We ran r²SCAN on Ti2Rh2MgZn (C2/m, no. 12) and found that its average Mg-site bond length (12 nearest neighbors) is 2.814 Å.